DFT results

MnCr(PO4)2 [P21/m, no. 11], at 600 K / r²SCAN+U / median mean free path Λ of thermal energy carriers: 25 nm / κ-weighted median phonon speed: 3.8 km s⁻¹ / median lifetime of the phonons responsible for heat conduction: 6.2 ps
Sr3Ni2O6 [R-3c, no. 167], at 300 K / r²SCAN+U / median mean free path Λ of thermal energy carriers: 36 nm / κ-weighted median phonon speed: 3.4 km s⁻¹ / median lifetime of the phonons responsible for heat conduction: 9.6 ps
K2Mn3Te4 [Ibam, no. 72], at 300 K / r²SCAN+rVV10 / median mean free path Λ of thermal energy carriers: 13 nm / κ-weighted median phonon speed: 1.5 km s⁻¹ / median lifetime of the phonons responsible for heat conduction: 8.7 ps
Ca5In2Sb6 [Pbam, no. 55], at 300 K / r²SCAN+rVV10 / median mean free path Λ of thermal energy carriers: 20 nm / κ-weighted median phonon speed: 1.8 km s⁻¹ / median lifetime of the phonons responsible for heat conduction: 11 ps
BaCa2Sb2 [P-3m1, no. 164], at 300 K / r²SCAN+rVV10 / median mean free path Λ of thermal energy carriers: 35 nm / κ-weighted median phonon speed: 1.8 km s⁻¹ / median lifetime of the phonons responsible for heat conduction: 17 ps
YWN3 [Pm, no. 6], at 300 K / r²SCAN / median mean free path Λ of thermal energy carriers: 66 nm / κ-weighted median phonon speed: 3.2 km s⁻¹ / median lifetime of the phonons responsible for heat conduction: 18 ps
wurtzite-derived zinc titanium nitride, at 300 K / r²SCAN / median mean free path Λ of thermal energy carriers: 180 nm / κ-weighted median phonon speed: 3.4 km s⁻¹ / median lifetime of the phonons responsible for heat conduction: 48 ps
CuSnF6 [P-1, no. 2], at 300 K / r²SCAN / median mean free path Λ of thermal energy carriers: 13 nm / κ-weighted median phonon speed: 2.4 km s⁻¹ / median lifetime of the phonons responsible for heat conduction: 4.8 ps
Y3MnGaS7 [P63], at 300 K / r²SCAN / median mean free path Λ of thermal energy carriers: 37 nm / κ-weighted median phonon speed: 2.7 km s⁻¹ / median lifetime of the phonons responsible for heat conduction: 10 ps
CaLa2Te4 [I-42d, no. 122], at 600 K / r²SCAN+rVV10 / median mean free path Λ of thermal energy carriers: 4.7 nm / κ-weighted median phonon speed: 1.8 km s⁻¹ / median lifetime of the phonons responsible for heat conduction: 2.4 ps
double perovskite NaCa2IO6, at 600 K / r²SCAN / median mean free path Λ of thermal energy carriers: 9.0 nm / κ-weighted median phonon speed: 3.1 km s⁻¹ / median lifetime of the phonons responsible for heat conduction: 2.4 ps
Ga3VO7 [R3m, no. 160], at 300 K / r²SCAN / median mean free path Λ of thermal energy carriers: 25 nm / κ-weighted median phonon speed: 3.3 km s⁻¹ / median lifetime of the phonons responsible for heat conduction: 6.8 ps
Ba2FeRuO6 [Fm-3m, no. 225], at 600 K / r²SCAN+U / median mean free path Λ of thermal energy carriers: 6.3 nm / κ-weighted median phonon speed: 3.1 km s⁻¹ / median lifetime of the phonons responsible for heat conduction: 2.5 ps
VP2S6 [P1, no. 1], at 600 K / r²SCAN+rVV10 / median mean free path Λ of thermal energy carriers: 25 nm / κ-weighted median phonon speed: 3.1 km s⁻¹ / median lifetime of the phonons responsible for heat conduction: 7.5 ps
Ca3MoN4 [Pmn21, no. 31], at 300 K / r²SCAN / median mean free path Λ of thermal energy carriers: 51 nm / κ-weighted median phonon speed: 3.7 km s⁻¹ / median lifetime of the phonons responsible for heat conduction: 14 ps
La3Si2O8Cl [C2/c, no. 15], at 300 K / r²SCAN / median mean free path Λ of thermal energy carriers: 8.9 nm / κ-weighted median phonon speed: 2.4 km s⁻¹ / median lifetime of the phonons responsible for heat conduction: 3.5 ps
strontium orthogermanate [P21/c, no. 14], at 600 K / r²SCAN / median mean free path Λ of thermal energy carriers: 6.6 nm / κ-weighted median phonon speed: 2.6 km s⁻¹ / median lifetime of the phonons responsible for heat conduction: 2.1 ps
AgAuTeS3 [P21/m], at 300 K / r²SCAN / median mean free path Λ of thermal energy carriers: 53 nm / κ-weighted median phonon speed: 1.5 km s⁻¹ / median lifetime of the phonons responsible for heat conduction: 27 ps
Ca2VO3 [Immm, no. 71], at 300 K / r²SCAN+U / median mean free path Λ of thermal energy carriers: 69 nm / κ-weighted median phonon speed: 4.2 km s⁻¹ / median lifetime of the phonons responsible for heat conduction: 15 ps
YSc5N6 [C2/m, no. 12], at 600 K / r²SCAN / median mean free path Λ of thermal energy carriers: 26 nm / κ-weighted median phonon speed: 5.1 km s⁻¹ / median lifetime of the phonons responsible for heat conduction: 5.2 ps
AgAsO2 [C2], at 300 K / r²SCAN / median mean free path Λ of thermal energy carriers: 15 nm / κ-weighted median phonon speed: 1.8 km s⁻¹ / median lifetime of the phonons responsible for heat conduction: 7.6 ps
AuAl [P21/m, no. 11], at 300 K / r²SCAN / median mean free path Λ of thermal energy carriers: 24 nm / κ-weighted median phonon speed: 1.8 km s⁻¹ / median lifetime of the phonons responsible for heat conduction: 12 ps
δ′-dititanium nitride [I41/amd, no. 141], at 300 K / r²SCAN / median mean free path Λ of thermal energy carriers: 140 nm / κ-weighted median phonon speed: 4.2 km s⁻¹ / median lifetime of the phonons responsible for heat conduction: 25 ps
Y2CoTiO6 [P21/c, no. 14], at 300 K / r²SCAN+U / median mean free path Λ of thermal energy carriers: 38 nm / κ-weighted median phonon speed: 3.5 km s⁻¹ / median lifetime of the phonons responsible for heat conduction: 8.5 ps
In5GaS8 [I-4, no. 82], at 300 K / r²SCAN / median mean free path Λ of thermal energy carriers: 3.4 nm / κ-weighted median phonon speed: 1.5 km s⁻¹ / median lifetime of the phonons responsible for heat conduction: 2.3 ps
CrSiSe3 [R-3], at 600 K / r²SCAN+rVV10 / median mean free path Λ of thermal energy carriers: 59 nm / κ-weighted median phonon speed: 2.8 km s⁻¹ / median lifetime of the phonons responsible for heat conduction: 19 ps
CaVF4 [I41md, no. 109], at 300 K / r²SCAN+U / median mean free path Λ of thermal energy carriers: 12 nm / κ-weighted median phonon speed: 2.9 km s⁻¹ / median lifetime of the phonons responsible for heat conduction: 3.6 ps
Pr2Be2GeO7 [P-421m, no. 113], at 300 K / r²SCAN / median mean free path Λ of thermal energy carriers: 97 nm / κ-weighted median phonon speed: 3.5 km s⁻¹ / median lifetime of the phonons responsible for heat conduction: 25 ps
antimony pentoxide [C2/c, no. 15], at 600 K / r²SCAN / median mean free path Λ of thermal energy carriers: 30 nm / κ-weighted median phonon speed: 3.2 km s⁻¹ / median lifetime of the phonons responsible for heat conduction: 8.1 ps
Cd3BeS4 [I-42m, no. 121], at 300 K / r²SCAN / median mean free path Λ of thermal energy carriers: 150 nm / κ-weighted median phonon speed: 2.2 km s⁻¹ / median lifetime of the phonons responsible for heat conduction: 54 ps
PdGeS [Pca21, no. 29], at 300 K / r²SCAN / median mean free path Λ of thermal energy carriers: 120 nm / κ-weighted median phonon speed: 2.7 km s⁻¹ / median lifetime of the phonons responsible for heat conduction: 34 ps
Ba3Fe2PtO9 [P63mc, no. 186], at 600 K / r²SCAN+U / median mean free path Λ of thermal energy carriers: 6.6 nm / κ-weighted median phonon speed: 2.7 km s⁻¹ / median lifetime of the phonons responsible for heat conduction: 2.5 ps